compound, space group, theory, result
YbNi4Tl, F-43m, DFT-r2SCAN, imaginary dielectric function ε_2 (interband only) at 3 eV 10; imaginary dielectric function ε_2 (interband only) at 5 eV 6.3
GaPtCs, "Cmme, no. 67", r2SCAN+rVV10, magnetization M 0.07 Bohr magnetons per atom